Calculated properties

Task: estimate the PBE0-D3(BJ) on r²SCAN+rVV10 geometries result for the reaction Si-CH3 + HBr → Si-Br + CH4 of one molecule with one Si-CH3 bond in hydrogenated amorphous silicon carbonitride (SiCN:H) with 39% H (modelled as Si36N22C28H54) (at one 1.86 Å bond picked as typical, with the attacked Si bonded to 2 N and 2 C, and the leaving C to 3 H and 1 Si at angles of 110°, 110° and 113° to the bond) (remark: the glass is a bond-switching model).
Answer: calculated gap of the cell at Γ (before the molecule comes) 5.67 eV, calculated gap of the cell at Γ (with the molecule beside it, before it reacts) 5.63 eV and calculated gap of the cell at Γ (in the product) 5.65 eV

Q: What does PBE0-D3(BJ) on r²SCAN+rVV10 geometries give for the reaction Al-O + HBr → Al-Br + H-O of one molecule with one Al-O bond in amorphous Al2O3 network (at one 1.88 Å bond picked for a low transition state, with the attacked Al bonded to 5 O, and the leaving O to 3 Al at angles of 94° and 131° to the bond) (remark: a learned potential made the glass)?
A: The calculated gap of the cell at Γ (before the molecule comes) is 6.23 eV.

Task: estimate the r²SCAN+rVV10 result for the reaction Si-Si + H2O → Si-OH + H-Si of one molecule with one Si-Si bond in amorphous hydrogenated silicon carbide (a-SiC:H) containing 42 at.% hydrogen (Si40C44H60 model) (at one 2.4 Å bond picked for a low transition state, with the attacked Si bonded to 3 C and 1 Si, and the leaving Si to 3 C and 1 Si at angles of 96°, 101° and 118° to the bond) (remark: the glass is a bond-switching model).
Answer: calculated gap of the cell at Γ (before the molecule comes) 2.92 eV, calculated gap of the cell at Γ (with the molecule beside it, before it reacts) 2.92 eV, calculated gap of the cell at Γ (at the transition state) 2.97 eV and calculated gap of the cell at Γ (in the product) 2.93 eV

Q: What does r²SCAN+rVV10 give for the reaction Si-CH3 + HCl → Si-Cl + CH4 of one molecule with one Si-CH3 bond in organosilicate glass (SiCOH) with two methyl groups to three Si (modelled as Si27C18O45H54) (at one 1.83 Å bond picked for a low transition state, with the attacked Si bonded to 3 O and 1 C, and the leaving C to 3 H and 1 Si at angles of 111°, 111° and 111° to the bond) (remark: the glass is a bond-switching model)?
A: The calculated gap of the cell at Γ (before the molecule comes) is 6.12 eV, the calculated gap of the cell at Γ (with the molecule beside it, before it reacts) is 6.16 eV, the calculated gap of the cell at Γ (at the transition state) is 5.05 eV and the calculated gap of the cell at Γ (in the product) is 6.20 eV.

Task: estimate the PBE0-D3(BJ) on r²SCAN+rVV10 geometries result for the reaction P-O + HCl → P-Cl + H-O of one molecule with one P-O bond in P-doped amorphous SiO2 (PSG) with eight Si atoms for every P atom (simulation cell Si32P4O74) (at one 1.58 Å bond picked for a low transition state, with the attacked P bonded to 4 O, and the leaving O to 1 P and 1 Si at an angle of 137° to the bond) (remark: the glass is a bond-switching model; the highest of 2 saddles).
Answer: calculated gap of the cell at Γ (at the transition state) 7.41 eV

Q: What does PBE0-D3(BJ) on r²SCAN+rVV10 geometries give for the reaction Si-Si + HF → Si-F + H-Si of one molecule with one Si-Si bond in amorphous hydrogenated silicon-rich nitride (SiN:H) with 13 atomic percent hydrogen (simulation cell Si52N56H16) (at one 2.34 Å bond picked as typical, with the attacked Si bonded to 3 N and 1 Si, and the leaving Si to 3 N and 1 Si at angles of 94°, 101° and 129° to the bond) (remark: the glass is a bond-switching model)?
A: The calculated gap of the cell at Γ (before the molecule comes) is 3.99 eV, the calculated gap of the cell at Γ (with the molecule beside it, before it reacts) is 4.04 eV and the calculated gap of the cell at Γ (in the product) is 4.10 eV.

Q: What does PBE0-D3(BJ) on r²SCAN+rVV10 geometries give for the reaction Si-N + NH3 → Si-NH2 + H-N of one molecule with one Si-N bond in a-SiBCN containing 8 at.% H (Si28B24N54C8H10 cell) (at one 1.71 Å bond picked for a low transition state, with the attacked Si bonded to 2 N and 1 C, and the leaving N to 3 Si at angles of 112° and 114° to the bond) (remark: the glass is a bond-switching model; this glass's gap and easiest reactions may be those of defects; the attacked bond doesn't fully break)?
A: The calculated gap of the cell at Γ (at the transition state) is 4.05 eV and the calculated gap of the cell at Γ (in the product) is 4.08 eV.

Q: What does PBE0-D3(BJ) on r²SCAN+rVV10 geometries give for the reaction Si-N + NH3 → Si-NH2 + H-N of one molecule with one Si-N bond in amorphous Hf2Si2O5N2 network (at one 1.78 Å bond picked for a low transition state, with the attacked Si bonded to 2 O and 2 N, and the leaving N to 1 Si and 3 Hf at angles of 98°, 112° and 136° to the bond) (remark: a learned potential made the glass)?
A: The calculated gap of the cell at Γ (before the molecule comes) is 4.96 eV, the calculated gap of the cell at Γ (with the molecule beside it, before it reacts) is 4.93 eV and the calculated gap of the cell at Γ (in the product) is 5.10 eV.

Task: estimate the PBE0-D3(BJ) on r²SCAN+rVV10 geometries result for the reaction Hf-O + NH3 → Hf-NH2 + H-O of one molecule with one Hf-O bond in amorphous HfO2 network (at one 2.04 Å bond picked as typical, with the attacked Hf bonded to 6 O, and the leaving O to 3 Hf at angles of 103° and 140° to the bond) (remark: a learned potential made the glass).
Answer: calculated gap of the cell at Γ (before the molecule comes) 6.45 eV and calculated gap of the cell at Γ (with the molecule beside it, before it reacts) 6.46 eV

Q: What does PBE0-D3(BJ) on r²SCAN+rVV10 geometries give for the reaction Si-O + HF → Si-F + H-O of one molecule with one Si-O bond in amorphous SiO2 of ordinary density, built by bond switching (at one 1.63 Å bond picked as typical, with the attacked Si bonded to 4 O, and the leaving O to 2 Si at an angle of 130° to the bond) (remark: the glass is a bond-switching model)?
A: The calculated gap of the cell at Γ (before the molecule comes) is 8.31 eV, the calculated gap of the cell at Γ (with the molecule beside it, before it reacts) is 8.29 eV, the calculated gap of the cell at Γ (at the transition state) is 8.24 eV and the calculated gap of the cell at Γ (in the product) is 8.26 eV.

Task: estimate the PBE0-D3(BJ) on r²SCAN+rVV10 geometries result for the reaction Si-O + H2O → Si-OH + H-O of one molecule with one Si-O bond in borophosphosilicate glass with a 3:2:14 molar ratio of boron to phosphorus to silicon (model composition Si28B6P4O75) (at one 1.62 Å bond picked as typical, with the attacked Si bonded to 4 O, and the leaving O to 2 Si at an angle of 143° to the bond) (remark: the glass is a bond-switching model).
Answer: calculated gap of the cell at Γ (before the molecule comes) 7.73 eV, calculated gap of the cell at Γ (with the molecule beside it, before it reacts) 7.77 eV, calculated gap of the cell at Γ (at the transition state) 7.69 eV and calculated gap of the cell at Γ (in the product) 7.71 eV